First-principles data

B3LYP-D4/C-PCM predicts that the aqueous cleavage of the Si-O bond of Si(OH)3-OCH3 (a cluster model of deposited SiO2) by HF (3 further explicit waters, etchant at 1 mol/L, associative path) (remark: this method missed its lab check) has a free energy difference at 25 °C between the two points that fix the ωB97M-V barrier (upper minus lower) of 67.4 kJ mol⁻¹.
B3LYP-D4/C-PCM gives the hydrolysis of the Si-Si bond in Si(OH)F2-SiH3 (a cluster model of silicon) in aqueous solution (3 further explicit waters, in pure water, associative path) (remark: this method missed its lab check) a free energy difference at 25 °C between the two points that fix the ωB97M-V barrier (upper minus lower) of 106.6 kJ mol⁻¹.
B3LYP-D4/C-PCM predicts that the aqueous cleavage of the Si-N bond of Si(OH)3-NH2 (a cluster model of silicon nitride) by HF (3 further explicit waters, etchant at 1 mol/L, associative path) (remark: this method missed its lab check; ωB97M-V's Si-N barriers are far below those from measured etch rates) has a free energy difference at 25 °C between the two points that fix the ωB97M-V barrier (upper minus lower) of 14.3 kJ mol⁻¹.
B3LYP-D4/C-PCM gives OH⁻ attack on a Si(NH2)3-NHCH3 cluster representing SiCN with Si–N bond rupture in aqueous medium (3 further explicit waters, etchant at 1 mol/L, associative path) (remark: this method missed its lab check; ωB97M-V's Si-N barriers are far below those from measured etch rates) a free energy difference at 25 °C between the two points that fix the ωB97M-V barrier (upper minus lower) of 82.8 kJ mol⁻¹.
B3LYP-D4/C-PCM predicts that the aqueous cleavage of the Si-O bond of Si(OSiH3)2(SiH3)-OSiH3 (a cluster model of silicon's native oxide) by water (helped by H3PO4) (3 further explicit waters, etchant at 1 mol/L, direct path with no adduct) (remark: this method missed its lab check) has a free energy difference at 25 °C between the two points that fix the ωB97M-V barrier (upper minus lower) of 93.7 kJ mol⁻¹.
B3LYP-D4/C-PCM gives OH⁻ attack on a Si(OH)3-OSiH3 cluster representing SiO2 with Si–O bond rupture in aqueous medium (2 further explicit waters, etchant at 1 mol/L, associative path) (remark: this method missed its lab check) a free energy difference at 25 °C between the two points that fix the ωB97M-V barrier (upper minus lower) of 63.8 kJ mol⁻¹.
B3LYP-D4/C-PCM predicts that Hf–O bond cleavage in Hf(OH)3-OHf(OH)3 (HfO2 cluster model) by HF2⁻ and NH4⁺ in aqueous solution (3 further explicit waters, etchant at 1 mol/L, its parts already together, a path on which the metal first binds the new group) (remark: this method missed its lab check; the metal has fewer neighbors than in many solids, so may react far more easily than its film; the metal may hold too few waters; ωB97M-V's barriers on metals are below measured ones; forms with a further bridge, which can be much lower, were left out) has a free energy difference at 25 °C between the two points that fix the ωB97M-V barrier (upper minus lower) of 71.0 kJ mol⁻¹.
B3LYP-D4/C-PCM gives Si–N bond cleavage by aqueous H2F3⁻ in the silicon nitride cluster model Si(NH2)3-NH2 (3 further explicit waters, etchant at 1 mol/L, associative path) (remark: this method missed its lab check; ωB97M-V's Si-N barriers are far below those from measured etch rates) a free energy difference at 25 °C between the two points that fix the ωB97M-V barrier (upper minus lower) of 16.2 kJ mol⁻¹.
B3LYP-D4/C-PCM predicts that the aqueous cleavage of the Ge-Si bond of GeH(GeH3)(SiH3)-SiH3 (a cluster model of SiGe) by OH⁻ (3 further explicit waters, etchant at 1 mol/L, direct path with no adduct) (remark: this method missed its lab check; ωB97M-V's barriers for Ge and SiGe are far above those from measured etch rates) has a free energy difference at 25 °C between the two points that fix the ωB97M-V barrier (upper minus lower) of 127.7 kJ mol⁻¹.
B3LYP-D4/C-PCM predicts that the aqueous reaction between the HF2⁻ anion and Si(OH)3-CH2SiH3 (a cluster analogue of SiC or SiCO) that breaks the Si–C linkage (3 further explicit waters, etchant at 1 mol/L, associative path) (remark: this method missed its lab check) has a free energy difference at 25 °C between the two points that fix the ωB97M-V barrier (upper minus lower) of 166.4 kJ mol⁻¹.
B3LYP-D4/C-PCM gives the aqueous cleavage of the Ge-O bond of GeCl(OH)2-OGeH3 (a cluster model of GeO2) by F⁻ (3 further explicit waters, etchant at 1 mol/L, associative path) (remark: this method missed its lab check) a free energy difference at 25 °C between the two points that fix the ωB97M-V barrier (upper minus lower) of 59.3 kJ mol⁻¹.
B3LYP-D4/C-PCM predicts that the cleavage of the Si–O bond by aqueous F⁻ in the Si(OSiH3)2Cl-OSiH3 cluster model of SiO2 (3 further explicit waters, etchant at 1 mol/L, associative path) (remark: this method missed its lab check; a lower path may exist) has a free energy difference at 25 °C between the two points that fix the ωB97M-V barrier (upper minus lower) of 79.0 kJ mol⁻¹.
B3LYP-D4/C-PCM gives the aqueous cleavage of the Sn-O bond of Sn(OH)3-OSn(OH)3 (a cluster model of SnO2) by F⁻ (1 further explicit water, etchant at 1 mol/L, a path on which the metal first binds the new group) (remark: this method missed its lab check; the metal has fewer neighbors than in many solids, so may react far more easily than its film; the metal may hold too few waters; with so few waters the separated reactants lie too high, so the etchant seems too reactive; ωB97M-V's barriers on metals are below measured ones; forms with a further bridge, which can be much lower, were left out) a free energy difference at 25 °C between the two points that fix the ωB97M-V barrier (upper minus lower) of 62.0 kJ mol⁻¹.
B3LYP-D4/C-PCM gives the aqueous cleavage of the Ge-N bond of Ge(OH)3-NHGeH3 (a cluster model of germanium oxynitride) by acid hydrolysis with H3O⁺ (3 further explicit waters, etchant at 1 mol/L, associative path) (remark: this method missed its lab check) a free energy difference at 25 °C between the two points that fix the ωB97M-V barrier (upper minus lower) of 44.1 kJ mol⁻¹.
B3LYP-D4/C-PCM gives the aqueous cleavage of the Si-Si bond of SiH2(OH)-SiH2CH3 (a cluster model of carbon-doped silicon) by OH⁻ (3 further explicit waters, etchant at 1 mol/L, associative path) (remark: this method missed its lab check) a free energy difference at 25 °C between the two points that fix the ωB97M-V barrier (upper minus lower) of 84.2 kJ mol⁻¹.
B3LYP-D4/C-PCM predicts that the aqueous cleavage of the Ge-Ge bond of GeH3-GeH3 (a cluster model of germanium) by HF (3 further explicit waters, etchant at 1 mol/L, direct path with no adduct) (remark: this method missed its lab check; ωB97M-V's barriers for Ge and SiGe are far above those from measured etch rates) has a free energy difference at 25 °C between the two points that fix the ωB97M-V barrier (upper minus lower) of 162.3 kJ mol⁻¹.
B3LYP-D4/C-PCM gives the aqueous cleavage of the Si-O bond of Si(OH)F2-OSiH3 (a cluster model of SiO2) by HF (3 further explicit waters, etchant at 1 mol/L, associative path) (remark: this method missed its lab check) a free energy difference at 25 °C between the two points that fix the ωB97M-V barrier (upper minus lower) of 37.7 kJ mol⁻¹.
B3LYP-D4/C-PCM predicts that the aqueous cleavage of the P-O bond of PO(OH)2-OPO(OH)2 (a cluster model of phosphosilicate glass) by water (helped by H3PO4) (3 further explicit waters, etchant at 1 mol/L, direct path with no adduct) (remark: this method missed its lab check) has a free energy difference at 25 °C between the two points that fix the ωB97M-V barrier (upper minus lower) of 119.8 kJ mol⁻¹.
B3LYP-D4/C-PCM predicts that the aqueous cleavage of the Ti-O bond of Ti(OH)3-OTi(OH)3 (a cluster model of TiO2) by F⁻ (3 further explicit waters, etchant at 1 mol/L, a path on which the metal first binds the new group) (remark: this method missed its lab check; the metal has fewer neighbors than in many solids, so may react far more easily than its film; the metal may hold too few waters; ωB97M-V's barriers on metals are below measured ones; forms with a further bridge, which can be much lower, were left out) has a free energy difference at 25 °C between the two points that fix the ωB97M-V barrier (upper minus lower) of 46.7 kJ mol⁻¹.
B3LYP-D4/C-PCM predicts that the aqueous cleavage of the Si-O bond of Si(CH3)3-OSi(OH)3 (a cluster model of a silylated oxide or low-k film) by H3PO4 with H3O⁺ (3 further explicit waters, etchant at 1 mol/L, its parts already together, direct path with no adduct) (remark: this method missed its lab check) has a free energy difference at 25 °C between the two points that fix the ωB97M-V barrier (upper minus lower) of 99.5 kJ mol⁻¹.
B3LYP-D4/C-PCM gives HF-induced Si–H bond breaking in the SiGe model cluster SiH(GeH3)2–H in water (3 further explicit waters, etchant at 1 mol/L, associative path) (remark: this method missed its lab check) a free energy difference at 25 °C between the two points that fix the ωB97M-V barrier (upper minus lower) of 98.7 kJ mol⁻¹.
B3LYP-D4/C-PCM predicts that the oxidative attack of H2O2 on the Si–Si bond of SiH2(SiH3)–SiH3 (a cluster representing silicon) in water (3 further explicit waters, etchant at 1 mol/L, multistep oxidation) (remark: this method missed its lab check) has a free energy difference at 25 °C between the two points that fix the ωB97M-V barrier (upper minus lower) of 131.9 kJ mol⁻¹.
B3LYP-D4/C-PCM predicts that the aqueous oxidation of the Si-H bond of Si-H at a corner of a ten-atom cage cut from silicon and capped with H, as on a (111) face (a cluster model of silicon) by H2O2 (3 further explicit waters, etchant at 1 mol/L, multistep oxidation) (remark: this method missed its lab check) has a free energy difference at 25 °C between the two points that fix the ωB97M-V barrier (upper minus lower) of 143.5 kJ mol⁻¹.
B3LYP-D4/C-PCM gives acid hydrolysis of the Si–O bond in Si(OH)3-OZr(OH)3 (zirconium silicate cluster model) with H3O⁺ in aqueous solution (3 further explicit waters, etchant at 1 mol/L, associative path) (remark: this method missed its lab check; the metal has fewer neighbors than in many solids, so may react far more easily than its film; the metal may hold too few waters; forms with a further bridge, which can be much lower, were left out) a free energy difference at 25 °C between the two points that fix the ωB97M-V barrier (upper minus lower) of 91.8 kJ mol⁻¹.